Calculated properties

## iridium (Ir) (space group No. 225), tensile loading in the [210] direction, uniaxial stress state
r²SCAN results
remark: past the first instability in r2SCAN
length of the most stretched Ir–Ir bond at 8.8% tensile strain: 2.933 angstrom
length of the most stretched Ir–Ir bond at 10% tensile strain: 2.968 angstrom
length of the most stretched Ir–Ir bond at 11.2% tensile strain: 3.005 angstrom
length of the most stretched Ir–Ir bond at 12.5% tensile strain: 3.043 angstrom